Computed values

HfSiS(001) deposited on hexagonal CdSe(101̄0)
functional: r2SCAN+rVV10 with HSE06 band edges
remark: this method failed a lab check: a barrier's change between two metals on one substrate
electron barrier: 0.08 eV
hole barrier: 1.38 eV

rhombohedral Ga₂O₃(0001) on a RuAl(111) substrate, which rearranged
functional: r2SCAN+rVV10
remark: carriers leaked into the film; this method missed its lab check
static permittivity of the film along the normal: 18.3

4H-SiC with a Sc₀.₇Ca₀.₃O₁.₃₅ overlayer
functional: dielectric-dependent PBE0
remark: a learned potential made the glass
calculated insulator gap: 5.758 eV

nitrogen impurity on the C site at the 4H-SiC(0001)/Ti₃SiC₂(0001) interface, 3.05 × 10¹⁴ atoms per square centimeter
functional: HSE
remark: an idealized interface; the same calculation in r2SCAN failed its lab check on Si and Ge
energy relative to the main interface site (in place of C, in the interior of 4H-SiC): 1.99 eV
energy relative to the main interface site (in place of C, in the fourth atomic layer of 4H-SiC): 1.54 eV
energy relative to the main interface site (in place of C, in the second atomic layer of Ti3SiC2): 0.00 eV
energy relative to the main interface site (in place of C, in the interior of Ti3SiC2): 0.07 eV